Calculated properties

Task: estimate the HSE06 result for an O vacancy in amorphous In-Sn oxide (In:Sn = 5:1) (mean over sites, Fermi level at the conduction band minimum, against ½O2) (remark: a learned potential made the glass; not checked against measurements; some of its traps are shallow in r2SCAN, and may ionise in a larger cell; at some sites another trap is over 1 eV lower).
Answer: defect formation energy E^f[X^q] for q = 0 3.31 eV

Q: What does ωB97X-D3(BJ) give for the product complex of the vapor-phase ligand redistribution RuF5 + TiCl4 → RuClF4 + TiCl3F (quartet)?
A: The titanium–fluorine distance for the bond that the reaction forms is 1.73 Å and the Ti-F Mayer bond order (bond formed by the reaction) is 1.07.

Q: What does HSE06-D3(BJ)//r2SCAN+rVV10 give for the reaction Ga* + 3 F* + 3 SiBr4(g) → Ga vacancy + GaBr3(g) + 3 SiFBr3(g) at a top Ga atom (originally bonded to 5 F) on GaF3(01-12) at its fivefold site (2.01 nm² cell) (remark: r2SCAN+rVV10 missed its lab check on which materials etch)?
A: The overall ΔE per removed atom is 1.20 eV.

Q: What does r2SCAN+rVV10//rev-vdW-DF2 give for NH3* → NH2* + H* on Ir(211) at a MeCp precoverage of 1.6 nm⁻² (1.82 nm² cell) (remark: the same calculation in rev-vdW-DF2 missed its lab check on clean surfaces' barriers; the clean surface's cell may differ in width)?
A: The change in transition-state energy from the clean surface, with both energies relative to the gas is 0.39 eV.

Task: estimate the PBEsol ΔSCF on r2SCAN+rVV10 geometries result for an O atom (in H3OSi; bonded to H and Si, and to Hf of the surface) of the adsorbed product of the step O-SiH2(NHtBu)* + H2O → O-SiH2(OH)* + tBuNH2 (earlier: SiH2(NHtBu)2 binds at O-H and loses NHtBu as tBuNH2) on hydroxylated m-HfO2(-111) with terminal and bridging OH coverages of 2.3 and 2.3 nm⁻² (coverage 0.76 per nm²) (remark: its lab check passed, but had no case like this; the product may have lower forms).
Answer: EB(O 1s) (adsorbate-free surface E_vac = 0, calibrated to one experimental line) 537.90 eV and O 1s binding energy shift relative to the substrate peak 2.55 eV

Q: What does RPBE give for S_Al at the RuAl(110)/α-quartz SiO2(0001) coincidence interface with O-terminated SiO2 (one solute atom per 1.26 nm², matched at 10:6 surface cells, rotated by 0°, SiO2 strained by 1.1% and -1%) (remark: the same calculation in r2SCAN missed its lab check; an idealized interface, with no sites tried inside the SiO2; the partner has distorted; the host has moments that may be an artifact; the interface was relaxed in a higher electronic state; the conductor would break within itself first; the fracture surfaces are metastable; the bare oxygen-rich face may have a lower form)?
A: The Rice-Wang change in cleavage work per impurity atom (negative when embrittling), impurity left on the RuAl side of the cleaved interface is -0.98 eV.

Task: estimate the r2SCAN result for Rh on N's site in TaN (P-6m2) (rich limits set by the pure elements or spontaneous vacancies, ignoring other compounds) (remark: not checked against measurements).
Answer: Rh impurity formation energy in the Ta-rich limit, referenced to bulk Rh 7.01 eV and Rh impurity formation energy in the N-rich limit, referenced to bulk Rh 9.66 eV

Q: What does r2SCAN give for a silicon dangling bond with two O back-bonds and one Si back-bond near the SiO2/Si(111) interface (1.4 Å into the amorphous SiO2 from interface 1, total charge +1, reaction: Si-H → bare Si + H in a nearby bond) (remark: one path at one site in one model; the same calculation in HSE06 missed its lab check)?
A: The ETS relative to neutral passivated site + hole at Si VBM is 2.96 eV and the ΔEFS vs. neutral passivated site and a hole at the Si valence band maximum is 2.53 eV.

Q: What does r2SCAN+rVV10 give for the band of the O-H stretch of weakly hydrogen-bonded OH bonded to Si (2 modes per cell) at the reacting site after the step O-SiMe3* + HfCl4 → O-HfCl3* + SiMe3Cl (earlier: SiMe3(NMe2) binds at O-H and loses NMe2 as HNMe2) on hydroxylated (101) face of α-cristobalite SiO2 with 4.9 OH nm⁻² present as single silanols (1.6 nm² cell) (remark: such values missed their lab check in r2SCAN+rVV10; the product may have lower forms; rough for a hydrogen-bonded group)?
A: The fundamental frequency in the Morse oscillator model is 3585 cm^-1.

Task: estimate the HSE06 on r2SCAN geometries result for an In atom (bonded to 6 O; 3.96 Å from the defect) at an O vacancy holding one H (charge -1; as H on metal; the missing O was bonded to 2 In and 1 Ga; nearest metals In at 1.6 Å, Ga at 1.8 Å, In at 2.2 Å, In at 3.5 Å and In at 3.5 Å) in amorphous In-Ga oxide (In:Ga = 2:1) (remark: such values missed their lab check, which had only other elements; a learned potential made the glass; it may ionize in a larger cell; metals trap two of the electrons, and in HSE06 such forms are almost never as stable as charge +1; the sign means little, as η is near 1).
Answer: ¹¹⁵In C_Q 64 MHz

Q: What does r2SCAN with a full core hole give for an O atom (neighbours Zn at 1.95 Å (which has 4 O), In at 2.07 Å (5 O), In at 2.13 Å (5 O); 3.56 Å from the defect) at an O vacancy (charge 0; the missing O was bonded to 1 In and 3 Zn; nearest metals In at 1.5 Å, Zn at 1.9 Å, Zn at 2.2 Å, Zn at 2.9 Å and Zn at 3.3 Å) in amorphous In-Zn oxide (In:Zn = 1:1) (1 eV broadening, energy scale calibrated to ZnO's measured peak) (remark: not checked against measurements; a learned potential made the glass)?
A: The oxygen K-edge photoabsorption cross section at peak 1 of 3 is 0.85 Mb, the peak absorption cross section at the oxygen K edge (2nd peak out of 3) is 0.68 Mb and the O K-edge XANES peak cross-section (peak 3 of 3) is 0.47 Mb.

Task: estimate the r2SCAN with a full core hole result for the O atom (of those within 4 Å) whose 1s level changes most at an O vacancy (charge 0) in amorphous In2O3 (a-In2O3) (remark: such values missed their lab check; a learned potential made the glass; most sites may ionize in a larger cell; some sites aren't minima in HSE06; some sites include a lasting rearrangement of the glass).
Answer: ⟨ΔE_centroid⟩ (O K-edge XAS, same atom with defect minus without, mean over 21 sites) -0.04 eV, ΔE_centroid (O K-edge XAS, same atom with defect minus without, min over 21 sites) -0.38 eV, shift in the center of gravity of the O K-edge absorption spectrum relative to the same atom in the defect-free structure, highest value among 21 sites 0.45 eV, 1σ(ΔE_centroid) for O K-edge absorption over 21 sites 0.21 eV, per-atom defect-induced shift of the O K-edge centroid, averaged over the 8 O sites coordinated by 3 In -0.03 eV and per-atom defect-induced shift of the O K-edge centroid, averaged over the 13 O sites coordinated by 4 In -0.05 eV

Task: estimate the ωB97X-D3(BJ) result for the transition state of the gas-phase reaction MoH2Cp2 + Si(NH2)(OSiH3)3 → MoH(NH2)Cp2 + SiH(OSiH3)3 (singlet path; second reactant: a molecular model of an amino group on oxide; surface modeled: silicon oxynitride).
Answer: r_Mo–H (breaking bond) 2.09 Å, Mayer bond order for the Mo-H bond being cleaved 0.28, r_Si–N (breaking bond) 1.89 Å, Mayer bond order for the Si-N bond being cleaved 0.84, interatomic distance R(Mo-N) of the incipient bond 2.17 Å and Mayer bond order of the forming Mo-N bond 0.63

Q: What does B3LYP-D4/C-PCM give for the first intermediate in the cleavage of the Al–N bond of the AlN cluster model AlF2(H2O)-NHAl(OH)2(H2O) by HF2⁻ in water (3 further explicit waters, etchant at 1 mol/L, a path on which the metal first binds the new group; at this point: with the bond whole and a new group other than water on the metal)?
A: The d(Al–N) for the bond to the leaving group is 1.933 Å.

Task: estimate the BEEF-vdW on rev-vdW-DF2 geometries result for an ordered monolayer of the alkyne C8H6 (R-C≡CH → RCC* + ½ H2, R = phenyl) on bare Rh(111) (3.22 molecules per nm², 1 per cell) (remark: this kind of calculation missed its lab check; such changes were mostly too negative).
Answer: coating-induced work function change -1.21 eV

Task: estimate the HSE06//r2SCAN+rVV10 result for the reaction H(surface) + HCl(g) → Cl(surface) + H2(g) on Ge(110), with one H on each top Ge atom, after replacing 2.2 H per nm² by Cl (1.36 nm² cell) (remark: r2SCAN+rVV10 missed its lab check on metals).
Answer: mean reaction energy between zero coverage and this coverage -0.50 eV and coverage-averaged reaction energy, 0.7 nm⁻² → this coverage -0.49 eV